First-principles data

compound & system & method & mean electron mass [m_e] & measured \\
\hline
α-Si$_3$N$_4$ & biaxial ε$_∥$ = -2%, (0001) plane & PBEsol & 0.69 & Si3N4 (amorphous): electron mass 0.5 m_e (film, approximate value) \\